crystal  symmetry  system  functional  e²qQ/h for ⁶⁹Ga [MHz]  Voronoi atomic spin population ρ [electrons]
wurtzite gallium nitride  -  indium atom occupying a gallium lattice site paired with a manganese atom occupying a gallium lattice site, charge +2, spin 1, about C1 symmetry, nucleus: Ga with 4 N at 1.92 to 2.04 Å, 3.19 Å from the atom with the most spin  DD-PBE0 on HSE06 geometries  29.0  0.008
β-Ga2O3  C2/m  Mg on Ga's site next to Zn on Ga's site, charge -1, spin 1/2, on the Ga site with 4 O at a mean 1.84 Å and the Ga site with 6 O at a mean 2.00 Å, about C1 symmetry, nucleus: Ga with 4 O at 1.81 to 1.88 Å, 1.88 Å from the atom with the most spin  PBEsol on HSE06 geometries  19.0  -0.004